Computed values

r²SCAN on r²SCAN+rVV10 geometries run on α-cristobalite SiO2(101) with 2.4 OSiMe3 and 2.4 OH per nm², intact adsorbed butanal, coverage 0.61 per nm² (remark: one of several forms of this termination; at best metastable, as a reacted form is lower) finished: ΔVL on adsorption with respect to the adsorbate-free substrate = -0.23 eV
r²SCAN on r²SCAN+rVV10 geometries run on bare monoclinic HfO2(001), reacted F2 (split into 2 × F (on Hf)), coverage 0.95 per nm² (remark: the surface is metastable, as it has a lower form; other products may be lower) finished: ΔVL on adsorption with respect to the adsorbate-free substrate = 0.52 eV
r²SCAN on r²SCAN+rVV10 geometries run on surface-hydroxylated anatase TiO2(001) (4.7 OH_t/nm²), adsorbed product of the step O-H* + Ti(OMe)4 → O-Ti(OMe)3* + MeOH, adsorbed at a surface density of 0.78 × 10¹⁴ per cm² (remark: the real surface's full reconstruction is left out; the product may have lower forms) finished: ΔVL on adsorption with respect to the adsorbate-free substrate = -1.07 eV